{"formula": "cubic Laves phase YCo2", "case": "lutetium-for-yttrium substitution, 1-in-8 replacement", "xc": "SOGGA11", "density of states within about 0.4 eV of the Fermi energy [states/eV per atom]": 1.360, "spin polarization P close to the Fermi level [%]": -49.93, "total magnetization of the cell [Bohr magnetons]": 14.86, "largest single-site spin moment (m_max) [Bohr magnetons]": 1.088}
{"formula": "HfTa4CN3", "sg": "Cm", "xc": "DFT (PBEsol)", "density of states within about 0.4 eV of the Fermi energy [states/eV per atom]": 0.371, "E_mix (ref. HfTa4N4 and HfTa4C4, both I4/m) [meV atom⁻¹]": -2.879}
{"formula": "La5Ag2Sn", "sg": "I4/mcm, No. 140", "case": "neutral vacancy on the tin sublattice, supercell size: 32 atoms", "xc": "HSE06 hybrid DFT", "density of states within about 0.4 eV of the Fermi energy [states/eV per atom]": 0.953}
{"formula": "Ga7Al7O13F", "sg": "R3", "xc": "HSE06 hybrid DFT", "density of states within about 0.4 eV of the Fermi energy [states/eV per atom]": 0.089}
{"formula": "Y3Al2", "sg": "P4/mbm", "case": "neutral Y vacancy (6-fold site), 30-atom cell", "xc": "rev-vdW-DF2", "density of states within about 0.4 eV of the Fermi energy [states/eV per atom]": 1.264}
{"formula": "SrAl3Si", "sg": "I4mm, No. 107", "case": "neutral vacancy on the silicon sublattice, supercell size: 45 atoms", "xc": "DFT (PBEsol)", "density of states within about 0.4 eV of the Fermi energy [states/eV per atom]": 0.367}
{"formula": "NiB", "sg": "Cmcm, No. 63", "case": "phosphorus-for-boron substitution, 1-in-12 replacement", "xc": "r2SCAN-L", "density of states within about 0.4 eV of the Fermi energy [states/eV per atom]": 0.375}
{"formula": "ordered Zr0.5Ti0.5Te2", "sg": "P2/m, No. 10", "case": "sodium-for-titanium substitution, 1-in-4 replacement", "xc": "HSE06+D3(BJ)", "density of states within about 0.4 eV of the Fermi energy [states/eV per atom]": 0.275}
{"formula": "Nb2TiVO8", "sg": "Cmmm, No. 65", "xc": "MS0", "density of states within about 0.4 eV of the Fermi energy [states/eV per atom]": 0.282, "spin polarization P close to the Fermi level [%]": 53.76, "largest single-site spin moment (m_max) [Bohr magnetons]": 1.974}
{"formula": "WTiV2O8", "sg": "Cmmm, No. 65", "case": "niobium-for-vanadium substitution, 1-in-4 replacement", "xc": "r2SCAN+rVV10", "density of states within about 0.4 eV of the Fermi energy [states/eV per atom]": 0.291, "spin polarization P close to the Fermi level [%]": 76.62, "total magnetization of the cell [Bohr magnetons]": 7.982, "largest single-site spin moment (m_max) [Bohr magnetons]": 1.787}
{"formula": "AlB2-type ScB2", "sg": "P6/mmm, No. 191", "case": "chlorine-for-boron substitution, 1-in-16 replacement", "xc": "WC", "density of states within about 0.4 eV of the Fermi energy [states/eV per atom]": 0.252}
{"formula": "Cd2Pt2SiGe", "sg": "Pmc21", "xc": "WC", "density of states within about 0.4 eV of the Fermi energy [states/eV per atom]": 0.330}
{"formula": "Ag4Cu3", "sg": "R3m, No. 160", "case": "neutral copper self-interstitial, supercell size: 28 atoms", "xc": "r2SCAN+D3(BJ)", "density of states within about 0.4 eV of the Fermi energy [states/eV per atom]": 0.272}
{"formula": "Fe2Co", "sg": "I4/mmm, No. 139", "case": "manganese-for-cobalt substitution, 1-in-9 replacement", "xc": "r2SCAN meta-GGA", "density of states within about 0.4 eV of the Fermi energy [states/eV per atom]": 0.407, "spin polarization P close to the Fermi level [%]": -31.80, "largest single-site spin moment (m_max) [Bohr magnetons]": 2.995}
{"formula": "Y4CoNi2Ga", "sg": "Pmm2", "xc": "HSE06 hybrid DFT", "density of states within about 0.4 eV of the Fermi energy [states/eV per atom]": 0.564}
{"formula": "Au3InGaSb", "sg": "P2_1/m, No. 11", "xc": "r2SCAN meta-GGA", "density of states within about 0.4 eV of the Fermi energy [states/eV per atom]": 0.368}